ωB97M-V//ωB97X-D3(BJ) gives the gas-phase dissociation Ir(MeCp)(C2H4)2 → Ir(C2H4)2 + MeCp (remark: not checked against measurements) an energy required to break the bond at T = 0 K of 3.73 eV.
CCSD(T)//ωB97X-D3(BJ) gives the gas-phase dissociation aniline → Ph + NH2 (remark: not checked against measurements) an energy required to break the bond at T = 0 K of 4.40 eV.
CCSD(T)//ωB97X-D3(BJ) predicts that the gas-phase dissociation GaMe(tBu) → Ga(tBu) + CH3 (remark: not checked against measurements) has an energy required to break the bond at T = 0 K of 1.43 eV.
CCSD(T)//ωB97X-D3(BJ) predicts that the gas-phase dissociation GeCp(OH) → GeCp + OH (remark: not checked against measurements) has an energy required to break the bond at T = 0 K of 4.37 eV.
ωB97M-V//ωB97X-D3(BJ) gives the vapor-phase elimination of atomic Cl from SnCl2Br2 to give SnClBr2 (remark: not checked against measurements) an energy required to break the bond at T = 0 K of 3.51 eV.
B2GP-PLYP-D3(BJ)//ωB97X-D3(BJ) gives the vapor-phase elimination of atomic H from (CH2SiH3)2 to give SiH3CHCH2SiH3 (parent molecule: 1,4-disilabutane) (remark: not checked against measurements) an energy required to break the bond at T = 0 K of 3.93 eV.
r2SCAN-D4//ωB97X-D3(BJ) predicts that the gas-phase dissociation (CH2SiH2)3 → C3H11Si3 (SMILES [CH]1[SiH2]C[SiH2]C[SiH2]1) + H (parent molecule: 1,3,5-trisilacyclohexane) (remark: not checked against measurements) has an energy required to break the bond at T = 0 K of 3.98 eV.
r2SCAN-D4//ωB97X-D3(BJ) gives the gas-phase dissociation IrCp(CO)(py) → IrCp(py) + CO (py: pyridine) (remark: not checked against measurements) an energy required to break the bond at T = 0 K of 1.63 eV.
CCSD(T)//ωB97X-D3(BJ) gives cleavage of the CoF–OH bond in gas-phase CoF(OH) (remark: not checked against measurements; a ground state's spin is unsure) an energy required to break the bond at T = 0 K of 4.44 eV.
B2GP-PLYP-D3(BJ)//ωB97X-D3(BJ) predicts that cleavage of the GaH(NH2)–NH2 bond in gas-phase GaH(NH2)2 (remark: not checked against measurements) has an energy required to break the bond at T = 0 K of 3.88 eV.
CCSD(T)//ωB97X-D3(BJ) gives the gas-phase dissociation EtPO3H2 → CH2P(O)(OH)2 + CH3 (parent molecule: ethylphosphonic acid) (remark: not checked against measurements) an energy required to break the bond at T = 0 K of 3.84 eV.
B2GP-PLYP-D3(BJ)//ωB97X-D3(BJ) gives the gas-phase dissociation Mg(iPr)Cl → Mg(iPr) + Cl (remark: not checked against measurements) an energy required to break the bond at T = 0 K of 4.77 eV.
PBE0-D3(BJ)//ωB97X-D3(BJ) predicts that the gas-phase dissociation Cl2 → Cl + Cl (parent molecule: chlorine) (remark: not checked against measurements) has an energy required to break the bond at T = 0 K of 2.49 eV.
CCSD(T)//ωB97X-D3(BJ) gives the gas-phase dissociation RuCl2Br2 → RuClBr2 + Cl (remark: not checked against measurements; some of this molecule's thresholds have a large triples correction) an energy required to break the bond at T = 0 K of 2.45 eV.
B2GP-PLYP-D3(BJ)//ωB97X-D3(BJ) gives cleavage of the Mg(NCO)–NCO bond in gas-phase Mg(NCO)2 (remark: not checked against measurements) an energy required to break the bond at T = 0 K of 4.82 eV.
CCSD(T)//ωB97X-D3(BJ) gives the vapor-phase elimination of atomic H from CHBrI2 to give CBrI2 (remark: not checked against measurements) an energy required to break the bond at T = 0 K of 3.89 eV.